| Compound | Symmetry | System | Functional | Remark | Result |
|---|---|---|---|---|---|
| Gd2O3 | - | (11-20) slab, thickness ≈ 7 Å | r2SCAN | - | largest spin moment on one atom 6.897 μB |
| Mn3Ir | Pm-3m | - | PBEsol+DMFT | - | largest lasting moment of a d shell in the paramagnet 3.726 μB; largest instantaneous moment of a d shell 3.860 μB |
| SnSbTe3 | P-1 | neutral Sb-on-Te antisite (next to 3 Sb and 3 Sn), 30-atom cell | HSE06 | - | density of states within about 0.4 eV of the Fermi level 0.377 states/eV per atom |
| Nb2HgTl5S8 | I-4m2 | long dopant–dopant distance | HSE06 | - | calculated widest gap near the Fermi level 1.490 eV; calculated gap between filled and empty levels 1.490 eV |
| NiLu | Pnma | (010) face, t_film = 4.0 Å | PBEsol+DMFT | - | largest lasting moment of a d shell in the paramagnet 0.026 μB; largest instantaneous moment of a d shell 0.975 μB |
| Bi3Sb5O4S8 | Imm2 | - | rev-vdW-DF2 | doubtful: the gap is so narrow that the bands may be inverted | hole mass (harmonic mean over directions) 0.137 m_e |
| PtIr5 | P4/mmm | (110) face, t_film = 3.8 Å | N12 | doubtful: it includes the strain energy of another functional's geometry | surface energy 2.92 J/m2 |
| KN2O2SF5 | P21/m | P_{O} center (2-fold site), 1 of 8 replaced | r2SCAN+rVV10 | - | net spin moment of the cell 1 μB; largest spin moment on one atom 0.261 μB |
| CdPd5 | C2/m | - | r2SCAN | - | elastic Debye temperature 272.7 K |
| Cd2MgHg3Zn2S8 | C2 | - | PBEsol | - | formation energy -0.59 eV/atom |
| GaAuSr4 | P4/mmm | (110) face, t_film = 5.4 Å | WC | - | work function 1.50 eV |
| Co2SmGe2 | I4/mmm | (101) face, t_film = 3.7 Å | PBEsol | - | mean distance to the nearest neighbour 2.375 Å; distance between the film's outermost nuclei 3.216 Å; shortest distance between two atoms 2.257 Å |
| D019 Ir3Mo | - | Sr_{Mo} center, 1 of 6 replaced | rMS-RPBEl | - | density of states within about 0.4 eV of the Fermi level 0.523 states/eV per atom |
| PtNb2S4Se2 | C2/m | sheet, 2 layers | r2SCAN+D3(BJ) | - | work function 5.37 eV |
| BaCa2Au2 | I4/mmm | Cd substituting for Au, 1 in 10 | r2SCAN | - | substitution energy 1.16 eV |
| Ni6Pd2Fe | C2/m | (010) face, t_film = 3.6 Å | PBEsol | - | calculated band gap 0.00 eV |
| InCu4Ca | F-43m | Sr_{Ca} center, 1 of 4 replaced | TM | - | density of states within about 0.4 eV of the Fermi level 0.436 states/eV per atom |
| KCsAs2P | Fmmm | Ge_{As} center, 1 of 12 replaced | HSE06 | - | calculated widest gap near the Fermi level 0.337 eV; calculated gap between filled and empty levels 0.337 eV; net spin moment of the cell 1 μB; largest spin moment on one atom 0.165 μB |
| Ir4CoAl5 | P4/mmm | (101) surface, 11.6 Å film | HSE06 | - | calculated band gap 0.00 eV |
| Ba2PtAs2 | C2/m | Si substituting for As (3-fold site), 1 in 12 | r2SCAN | - | density of states within about 0.4 eV of the Fermi level 0.380 states/eV per atom |
| Pt3PdO2Cl4 | C2/m | - | r2SCAN | - | density 6.961 g/cm³; mean distance to the nearest neighbour 2.146 Å; lattice constant a 11.67 Å; lattice constant b 6.501 Å; lattice constant c 6.480 Å; β of the conventional cell 122.9 ° |
| AlGaN2 | - | (010) slab, roughly 8 Å in thickness, outermost Ga sites occupied by In | TASK | - | calculated smallest direct gap 2.981 eV |
| Ga4Al2N3AsP2 | R3 | - | SevenNet-l3i5 (machine-learned potential) | - | volume 16.0 Å³/atom |
| Fe2B | I4/mcm | Cu_{Fe} center, 1 of 16 replaced | r2SCAN | doubtful | substitution energy 0.87 eV |